DFT results

crystal, symmetry, theory, electronic specific heat coefficient γ [mJ/(mol K²)]
Al4DyLa, F-43m, PBEsol with the coupling to phonons, 29.20